Relaxed structures from a DFT study of Ni on Ta's site at the 1/2⟨111⟩ 71° mixed dislocation in Ta (Im-3m)

They can include metastable forms and reference structures, such as a clean host or a free molecule. Learned potentials proposed many of the starting structures, and made any amorphous part.

The defect in the dipole's cell (NiTa413), relaxed in PBEsol with the first 231 atoms held:
414
Lattice="30.8487 0 -0.4737 1.2608 27.9065 0.4453 0 0 8.5265" pbc="T T T"
Ta 14.874 15.332 0.028
Ta 7.152 10.682 0.148
Ta 10.999 13.112 0.087
Ta 7.092 15.407 0.147
Ta 19.155 22.257 0.098
Ta 10.897 8.396 0.165
Ta 3.28 12.8 0.208
Ta 23.549 24.294 0.231
Ta 4.018 3.467 0.433
Ta 8.194 5.916 0.442
Ta 27.9 21.998 0.473
Ta 8.321 1.388 0.553
Ta 12.544 3.618 0.685
Ta 25.194 19.517 0.75
Ta 13.573 13.009 0.996
Ta 13.613 17.757 0.997
Ta 17.624 19.985 0.979
Ta 9.647 20.142 1.04
Ta 5.534 22.376 1.026
Ta 13.698 22.417 1.038
Ta 1.227 24.447 0.955
Ta 9.606 24.735 1.019
Ta 5.402 26.893 0.951
Ta 6.077 8.172 1.098
Ta 9.707 10.812 1.052
Ta 5.829 12.969 1.112
Ta 9.69 15.467 1.05
Ta 5.74 17.719 1.105
Ta 21.946 22.139 1.067
Ta 17.883 24.565 1.094
Ta 13.751 26.983 1.077
Ta 1.963 15.114 1.179
Ta 1.703 19.909 1.154
Ta 26.382 24.253 1.28
Ta 2.677 1.157 1.415
Ta 6.875 3.611 1.431
Ta 30.835 22.162 1.491
Ta 11.108 1.388 1.567
Ta 11.217 5.923 1.664
Ta 31.465 17.425 1.678
Ta 27.564 19.526 1.82
Ta 8.526 8.387 1.937
Ta 16.213 17.662 1.913
Ta 20.225 19.872 1.871
Ta 4.061 24.584 1.924
Ta 8.203 26.988 1.936
Ta 12.26 10.707 1.957
Ta 8.401 13.1 2.016
Ta 12.291 15.434 1.957
Ta 8.356 17.796 2.011
Ta 4.319 20.026 2.043
Ta 12.322 20.127 1.968
Ta 16.417 22.349 1.992
Ta 8.263 22.433 1.974
Ta 12.353 24.729 1.994
Ta 4.626 10.489 2.079
Ta 4.515 15.278 2.082
Ta 24.877 21.99 2.094
Ta 20.705 24.43 2.068
Ta 16.543 26.885 2.065
Ta 5.258 5.752 2.266
Ta 29.218 24.302 2.327
Ta 5.515 1.293 2.397
Ta 9.711 3.66 2.478
Ta 13.907 1.295 2.568
Ta 22.75 19.713 2.738
Ta 30.013 19.743 2.659
Ta 2.568 26.757 2.815
Ta 10.998 13.112 2.929
Ta 14.874 15.332 2.871
Ta 10.988 17.809 2.925
Ta 14.983 20.069 2.899
Ta 2.786 22.284 2.927
Ta 19.155 22.257 2.94
Ta 10.982 22.448 2.926
Ta 6.848 24.683 2.892
Ta 10.978 27.022 2.926
Ta 10.897 8.396 3.007
Ta 7.152 10.682 2.99
Ta 7.092 15.407 2.989
Ta 3.157 17.596 3.046
Ta 6.974 20.103 2.959
Ta 15.106 24.668 2.965
Ta 3.28 12.8 3.051
Ta 23.549 24.294 3.073
Ta 4.018 3.467 3.275
Ta 8.194 5.916 3.284
Ta 27.9 21.998 3.315
Ta 8.321 1.388 3.396
Ta 12.544 3.618 3.527
Ta 25.193 19.517 3.592
Ta 13.573 13.009 3.838
Ta 13.613 17.757 3.839
Ta 17.624 19.985 3.821
Ta 1.227 24.447 3.798
Ta 5.402 26.893 3.793
Ta 6.078 8.172 3.94
Ta 9.707 10.812 3.894
Ta 9.69 15.466 3.893
Ta 5.74 17.719 3.947
Ta 9.647 20.142 3.882
Ta 21.946 22.139 3.909
Ta 5.534 22.376 3.869
Ta 13.698 22.417 3.88
Ta 17.883 24.565 3.937
Ta 9.606 24.735 3.861
Ta 13.751 26.983 3.919
Ta 5.829 12.969 3.954
Ta 1.963 15.114 4.021
Ta 1.703 19.909 3.996
Ta 26.382 24.253 4.122
Ta 2.677 1.157 4.257
Ta 6.875 3.611 4.273
Ta 30.835 22.162 4.333
Ta 11.108 1.388 4.409
Ta 11.216 5.923 4.506
Ta 31.465 17.425 4.52
Ta 27.564 19.526 4.662
Ta 20.225 19.872 4.714
Ta 8.527 8.387 4.779
Ta 12.26 10.707 4.799
Ta 12.291 15.434 4.799
Ta 16.213 17.662 4.755
Ta 12.322 20.127 4.81
Ta 16.417 22.349 4.834
Ta 8.263 22.433 4.816
Ta 4.061 24.584 4.767
Ta 12.353 24.729 4.836
Ta 8.203 26.988 4.778
Ta 4.626 10.489 4.921
Ta 8.401 13.1 4.858
Ta 4.515 15.278 4.924
Ta 8.356 17.796 4.853
Ta 4.319 20.026 4.885
Ta 24.877 21.99 4.937
Ta 20.705 24.43 4.911
Ta 16.543 26.885 4.907
Ta 5.258 5.752 5.108
Ta 5.515 1.293 5.239
Ta 29.218 24.302 5.169
Ta 9.711 3.66 5.32
Ta 13.907 1.295 5.41
Ta 30.013 19.743 5.501
Ta 22.75 19.713 5.581
Ta 14.874 15.332 5.713
Ta 14.984 20.069 5.741
Ta 6.848 24.683 5.734
Ta 2.568 26.757 5.657
Ta 10.897 8.396 5.849
Ta 7.152 10.682 5.833
Ta 10.999 13.113 5.771
Ta 7.092 15.407 5.831
Ta 10.988 17.809 5.767
Ta 6.974 20.103 5.801
Ta 2.786 22.284 5.769
Ta 19.155 22.257 5.782
Ta 10.982 22.448 5.768
Ta 15.106 24.668 5.807
Ta 10.978 27.022 5.768
Ta 3.28 12.8 5.893
Ta 3.157 17.596 5.889
Ta 23.549 24.295 5.915
Ta 4.018 3.467 6.117
Ta 8.194 5.916 6.127
Ta 8.321 1.388 6.238
Ta 27.899 21.998 6.158
Ta 12.544 3.618 6.369
Ta 25.194 19.517 6.434
Ta 1.227 24.447 6.64
Ta 5.402 26.893 6.635
Ta 9.707 10.812 6.736
Ta 13.573 13.009 6.68
Ta 9.69 15.467 6.735
Ta 13.613 17.757 6.681
Ta 17.624 19.985 6.663
Ta 9.647 20.142 6.724
Ta 5.534 22.376 6.711
Ta 13.698 22.417 6.722
Ta 9.606 24.735 6.703
Ta 6.077 8.172 6.782
Ta 5.829 12.969 6.796
Ta 5.74 17.719 6.789
Ta 1.703 19.909 6.838
Ta 21.946 22.139 6.751
Ta 17.883 24.565 6.779
Ta 13.751 26.983 6.761
Ta 1.963 15.114 6.864
Ta 26.382 24.253 6.964
Ta 2.677 1.157 7.099
Ta 6.875 3.611 7.115
Ta 30.835 22.162 7.175
Ta 11.108 1.388 7.251
Ta 11.217 5.923 7.347
Ta 31.465 17.425 7.362
Ta 27.564 19.526 7.504
Ta 8.527 8.387 7.621
Ta 12.26 10.707 7.641
Ta 12.291 15.434 7.642
Ta 16.213 17.662 7.598
Ta 20.225 19.872 7.555
Ta 4.061 24.584 7.609
Ta 8.203 26.988 7.62
Ta 8.401 13.1 7.7
Ta 8.356 17.796 7.695
Ta 4.319 20.026 7.727
Ta 12.322 20.127 7.653
Ta 16.417 22.349 7.676
Ta 8.263 22.433 7.659
Ta 12.353 24.729 7.678
Ta 16.543 26.885 7.75
Ta 4.626 10.49 7.763
Ta 4.515 15.278 7.767
Ta 24.877 21.99 7.778
Ta 20.705 24.43 7.752
Ta 5.258 5.752 7.95
Ta 29.218 24.303 8.01
Ta 5.515 1.293 8.081
Ta 9.712 3.66 8.162
Ta 13.907 1.295 8.252
Ta 30.014 19.743 8.343
Ta 22.751 19.713 8.422
Ta 2.568 26.757 8.5
Ta 10.988 17.809 8.61
Ta 6.974 20.103 8.643
Ta 14.983 20.069 8.584
Ta 2.786 22.284 8.612
Ta 10.982 22.448 8.611
Ta 6.848 24.683 8.577
Ta 15.106 24.668 8.65
Ta 10.978 27.022 8.611
Ta 3.157 17.596 8.731
Ta 22.345 0.934 -0.166
Ta 18.217 3.352 -0.182
Ta 30.347 10.191 -0.195
Ta 30.262 14.941 -0.198
Ta 26.484 3.177 -0.096
Ta 22.409 5.514 -0.128
Ta 30.55 5.539 -0.118
Ta 26.423 7.773 -0.133
Ta 18.471 7.927 -0.053
Ta 22.49 10.137 -0.087
Ta 26.401 12.444 -0.128
Ta 22.52 14.894 -0.086
Ta 30.689 1.022 -0.036
Ta 14.783 10.53 0.033
Ta 18.665 12.704 -0.028
Ta 3.538 8.004 0.231
Ta 19.364 26.752 0.202
Ta 27.771 26.526 0.361
Ta 16.733 1.163 0.709
Ta 25.112 0.897 0.833
Ta 20.99 3.244 0.78
Ta 25.1 5.483 0.831
Ta 16.948 5.657 0.821
Ta 29.117 7.809 0.786
Ta 25.095 10.085 0.831
Ta 28.995 12.498 0.768
Ta 25.091 14.792 0.83
Ta 28.939 17.228 0.767
Ta 29.238 3.235 0.866
Ta 21.133 7.845 0.861
Ta 17.317 10.37 0.939
Ta 21.22 12.576 0.877
Ta 17.433 15.196 0.94
Ta 21.311 17.377 0.881
Ta 13.342 8.197 1.02
Ta 2.085 10.318 1.182
Ta 22.187 26.617 1.189
Ta 2.456 5.629 1.301
Ta 30.577 26.622 1.362
Ta 19.554 1.031 1.687
Ta 15.394 3.484 1.69
Ta 27.72 10.109 1.747
Ta 27.687 14.804 1.742
Ta 27.885 0.932 1.823
Ta 23.744 3.201 1.766
Ta 27.81 5.485 1.784
Ta 19.693 5.577 1.769
Ta 23.773 7.785 1.819
Ta 23.806 12.458 1.802
Ta 19.974 15.047 1.847
Ta 23.832 17.2 1.799
Ta 15.876 8.039 1.888
Ta 19.895 10.234 1.85
Ta 16.122 12.857 1.908
Ta 0.724 12.632 2.147
Ta 0.922 7.887 2.183
Ta 24.985 26.528 2.19
Ta 1.179 3.331 2.306
Ta 30.345 10.188 2.649
Ta 30.261 14.942 2.645
Ta 22.344 0.939 2.678
Ta 26.476 3.193 2.745
Ta 18.222 3.353 2.662
Ta 22.399 5.495 2.709
Ta 30.548 5.541 2.727
Ta 14.153 5.773 2.692
Ta 26.449 7.773 2.705
Ta 22.48 10.155 2.75
Ta 26.395 12.43 2.713
Ta 26.385 17.097 2.706
Ta 30.687 1.023 2.806
Ta 18.489 7.929 2.788
Ta 18.666 12.704 2.816
Ta 22.519 14.892 2.758
Ta 18.781 17.536 2.82
Ta 14.784 10.53 2.876
Ta 19.365 26.754 3.046
Ta 3.537 8.004 3.075
Ta 27.773 26.527 3.205
Ta 16.735 1.165 3.552
Ta 21.003 3.262 3.637
Ta 29.099 7.811 3.641
Ta 28.995 12.499 3.61
Ta 28.939 17.229 3.608
Ta 25.112 0.898 3.674
Ta 29.236 3.237 3.707
Ta 25.089 5.508 3.684
Ta 16.952 5.658 3.663
Ta 21.162 7.846 3.713
Ta 25.079 10.061 3.682
Ta 21.226 12.565 3.728
Ta 25.092 14.789 3.671
Ta 21.312 17.376 3.724
Ta 17.318 10.368 3.78
Ta 17.435 15.195 3.782
Ta 13.342 8.197 3.86
Ta 2.083 10.318 4.024
Ta 22.188 26.621 4.03
Ta 2.453 5.63 4.143
Ta 30.577 26.623 4.203
Ta 19.556 1.034 4.529
Ta 15.394 3.483 4.531
Ta 23.741 3.21 4.604
Ta 27.808 5.493 4.623
Ta 19.703 5.578 4.608
Ni 23.775 7.786 4.629
Ta 27.715 10.106 4.585
Ta 23.801 12.457 4.641
Ta 27.687 14.805 4.586
Ta 23.832 17.2 4.641
Ta 27.885 0.932 4.667
Ta 15.874 8.039 4.732
Ta 19.9 10.239 4.686
Ta 16.122 12.858 4.749
Ta 19.977 15.042 4.688
Ta 0.918 7.888 5.024
Ta 0.725 12.633 4.99
Ta 24.985 26.529 5.032
Ta 1.179 3.332 5.147
Ta 22.346 0.936 5.52
Ta 18.222 3.354 5.503
Ta 22.421 5.539 5.547
Ta 14.155 5.772 5.534
Ta 26.401 7.775 5.544
Ta 30.345 10.19 5.491
Ta 26.393 12.429 5.544
Ta 30.26 14.94 5.487
Ta 26.383 17.097 5.548
Ta 30.688 1.024 5.648
Ta 26.473 3.196 5.575
Ta 30.548 5.54 5.568
Ta 18.49 7.929 5.616
Ta 22.502 10.117 5.589
Ta 22.521 14.893 5.6
Ta 14.785 10.531 5.718
Ta 18.664 12.705 5.657
Ta 18.781 17.537 5.662
Ta 3.538 8.004 5.917
Ta 19.364 26.753 5.889
Ta 27.771 26.529 6.046
Ta 16.736 1.164 6.393
Ta 25.113 0.901 6.516
Ta 29.235 3.236 6.548
Ta 21.001 3.26 6.467
Ta 25.111 5.465 6.521
Ta 16.951 5.659 6.503
Ta 21.109 7.846 6.549
Ta 29.1 7.811 6.472
Ta 25.104 10.103 6.519
Ta 28.992 12.498 6.451
Ta 25.093 14.789 6.512
Ta 28.938 17.228 6.451
Ta 17.319 10.367 6.622
Ta 21.223 12.567 6.563
Ta 17.434 15.198 6.623
Ta 21.31 17.375 6.566
Ta 13.344 8.197 6.703
Ta 2.083 10.317 6.866
Ta 22.186 26.62 6.872
Ta 2.455 5.631 6.985
Ta 30.576 26.624 7.045
Ta 19.557 1.034 7.373
Ta 23.735 3.202 7.441
Ta 15.394 3.483 7.373
Ta 19.698 5.568 7.446
Ta 23.772 7.786 7.436
Ta 27.719 10.103 7.422
Ta 27.689 14.81 7.427
Ta 27.888 0.929 7.509
Ta 27.814 5.492 7.461
Ta 19.894 10.241 7.525
Ta 23.798 12.46 7.48
Ta 19.976 15.041 7.532
Ta 23.831 17.2 7.483
Ta 15.871 8.039 7.573
Ta 16.123 12.857 7.592
Ta 0.725 12.632 7.831
Ta 0.916 7.887 7.869
Ta 24.985 26.527 7.873
Ta 1.179 3.332 7.989
Ta 14.151 5.772 8.376
Ta 26.384 17.098 8.39
Ta 18.781 17.536 8.505

The defect in the perfect supercell (NiTa215), relaxed in PBEsol with the first 36 atoms held:
216
Lattice="21.4369 0 -0.9474 12.0583 20.8855 0 0 0 8.5265" pbc="T T T"
Ta 8.039 9.283 0
Ta 12.058 11.603 0
Ta 24.117 13.924 0
Ta 20.097 16.244 0
Ta 10.719 9.283 0.947
Ta 6.699 11.603 0.947
Ta 18.757 13.924 0.947
Ta 22.777 16.244 0.947
Ta 9.379 6.962 1.895
Ta 9.379 11.603 1.895
Ta 21.437 13.924 1.895
Ta 21.437 18.565 1.895
Ta 8.039 9.283 2.842
Ta 12.058 11.603 2.842
Ta 24.117 13.924 2.842
Ta 20.097 16.244 2.842
Ta 10.719 9.283 3.79
Ta 6.699 11.603 3.79
Ta 18.757 13.924 3.79
Ta 22.777 16.244 3.79
Ta 9.379 6.962 4.737
Ta 9.379 11.603 4.737
Ta 21.437 13.924 4.737
Ta 21.437 18.565 4.737
Ta 8.039 9.283 5.684
Ta 12.058 11.603 5.684
Ta 24.117 13.924 5.684
Ta 20.097 16.244 5.684
Ta 10.719 9.283 6.632
Ta 6.699 11.603 6.632
Ta 18.757 13.924 6.632
Ta 22.777 16.244 6.632
Ta 9.379 6.962 7.579
Ta 9.379 11.603 7.579
Ta 21.437 13.924 7.579
Ta 21.437 18.565 7.579
Ta 21.417 0.039 -0.937
Ta 8.037 0.001 -0.001
Ta 16.098 0.012 0
Ta 3.999 2.32 0
Ta 12.066 2.321 0.004
Ni 20.097 2.322 0
Ta 8.036 4.641 -0.001
Ta 16.097 4.63 -0.001
Ta 24.097 4.629 -0.001
Ta 20.098 6.936 0
Ta 4.014 6.955 0.001
Ta 12.062 6.961 0
Ta 16.082 9.277 -0.004
Ta 24.113 9.276 0.003
Ta 20.098 11.597 0
Ta 16.077 13.923 -0.001
Ta 12.056 16.253 0.001
Ta 28.14 16.251 -0.004
Ta 16.072 18.571 0.001
Ta 24.121 18.567 0
Ta 32.155 18.591 -0.001
Ta 2.661 0.011 0.947
Ta 10.721 0.001 0.948
Ta 18.775 0.039 0.938
Ta 6.692 2.321 0.943
Ta 14.758 2.321 0.947
Ta 22.734 2.318 0.936
Ta 10.721 4.641 0.948
Ta 18.778 4.602 0.935
Ta 22.767 6.944 0.945
Ta 6.695 6.96 0.947
Ta 14.745 6.955 0.946
Ta 18.759 9.274 0.946
Ta 14.738 11.603 0.948
Ta 22.776 11.6 0.948
Ta 10.718 13.93 0.947
Ta 26.796 13.924 0.948
Ta 30.817 16.254 0.947
Ta 18.755 18.567 0.947
Ta 26.802 18.572 0.946
Ta 14.734 16.25 0.951
Ta 5.352 0.002 1.893
Ta 13.406 0.005 1.896
Ta 9.379 2.32 1.895
Ta 17.416 2.319 1.905
Ta 5.351 4.638 1.893
Ta 13.406 4.638 1.896
Ta 21.436 4.64 1.897
Ta 17.428 6.946 1.885
Ta 25.448 6.956 1.895
Ta 5.356 9.279 1.896
Ta 13.401 9.281 1.892
Ta 21.436 9.272 1.895
Ta 17.417 11.601 1.893
Ta 25.455 11.601 1.896
Ta 13.396 13.927 1.896
Ta 29.475 13.926 1.893
Ta 17.414 16.248 1.896
Ta 25.459 16.245 1.892
Ta 13.388 18.582 1.892
Ta 29.485 18.581 1.885
Ta 8.037 0.001 2.841
Ta 16.095 0.006 2.838
Ta 4 2.319 2.832
Ta 12.06 2.321 2.846
Ta 20.099 2.32 2.811
Ta 8.037 4.639 2.841
Ta 16.094 4.634 2.838
Ta 24.102 4.628 2.837
Ta 20.095 6.943 2.838
Ta 12.062 6.961 2.841
Ta 16.082 9.275 2.84
Ta 24.115 9.28 2.846
Ta 20.096 11.6 2.841
Ta 16.076 13.926 2.842
Ta 12.057 16.256 2.843
Ta 28.141 16.253 2.84
Ta 16.07 18.57 2.843
Ta 24.12 18.566 2.841
Ta 32.151 18.584 2.839
Ta 12.056 20.883 2.849
Ta 2.665 0.012 3.785
Ta 10.719 0.001 3.79
Ta 18.766 0.019 3.787
Ta 6.691 2.321 3.788
Ta 14.737 2.319 3.8
Ta 22.757 2.319 3.786
Ta 10.719 4.641 3.79
Ta 18.768 4.624 3.785
Ta 6.696 6.96 3.79
Ta 14.742 6.957 3.787
Ta 22.777 6.962 3.8
Ta 18.76 9.276 3.785
Ta 14.738 11.603 3.789
Ta 22.776 11.601 3.791
Ta 10.717 13.929 3.788
Ta 26.798 13.926 3.787
Ta 14.737 16.247 3.793
Ta 30.816 16.251 3.787
Ta 18.755 18.567 3.789
Ta 26.8 18.57 3.788
Ta 5.353 0.001 4.734
Ta 13.405 0.002 4.74
Ta 21.426 0.018 4.74
Ta 9.379 2.321 4.737
Ta 17.438 2.322 4.739
Ta 5.353 4.64 4.734
Ta 13.404 4.64 4.739
Ta 21.428 4.622 4.738
Ta 17.418 6.962 4.725
Ta 5.358 9.281 4.738
Ta 13.399 9.281 4.736
Ta 21.437 9.275 4.739
Ta 17.419 11.6 4.735
Ta 25.455 11.601 4.739
Ta 13.397 13.927 4.738
Ta 17.417 16.245 4.737
Ta 25.458 16.246 4.736
Ta 13.398 18.565 4.748
Ta 29.476 18.565 4.726
Ta 8.039 0 5.684
Ta 16.093 0.013 5.689
Ta 4.02 2.322 5.673
Ta 12.067 2.321 5.686
Ta 20.096 2.321 5.713
Ta 8.038 4.641 5.684
Ta 16.093 4.629 5.688
Ta 24.099 4.635 5.688
Ta 20.102 6.943 5.686
Ta 4.016 6.957 5.686
Ta 12.061 6.96 5.685
Ta 16.079 9.28 5.68
Ta 24.112 9.274 5.686
Ta 20.098 11.599 5.685
Ta 8.04 13.926 5.683
Ta 16.077 13.923 5.685
Ta 28.138 16.247 5.68
Ta 12.056 16.251 5.688
Ta 16.074 18.57 5.686
Ta 24.119 18.567 5.684
Ta 32.158 18.585 5.688
Ta 2.663 0.007 6.635
Ta 10.72 0.002 6.633
Ta 18.759 0.002 6.628
Ta 6.697 2.32 6.628
Ta 14.757 2.322 6.642
Ta 10.721 4.64 6.633
Ta 18.76 4.644 6.623
Ta 22.768 6.946 6.64
Ta 6.695 6.961 6.633
Ta 14.746 6.956 6.631
Ta 18.759 9.272 6.63
Ta 14.74 11.601 6.631
Ta 22.778 11.601 6.633
Ta 10.719 13.928 6.633
Ta 26.798 13.926 6.631
Ta 14.733 16.252 6.634
Ta 30.817 16.255 6.631
Ta 18.754 18.566 6.632
Ta 26.805 18.571 6.63
Ta 5.352 0.004 7.577
Ta 13.407 0.004 7.58
Ta 1.341 2.322 7.567
Ta 9.379 2.321 7.578
Ta 17.461 2.323 7.589
Ta 5.351 4.637 7.577
Ta 13.406 4.639 7.58
Ta 21.419 4.602 7.587
Ta 17.428 6.945 7.581
Ta 5.357 9.281 7.582
Ta 13.401 9.279 7.578
Ta 21.436 9.273 7.579
Ta 17.42 11.6 7.577
Ta 25.456 11.603 7.579
Ta 13.398 13.926 7.58
Ta 17.415 16.246 7.582
Ta 25.46 16.248 7.578
Ta 13.388 18.582 7.588
Ta 29.485 18.583 7.58
Ta 8.04 13.927 8.526
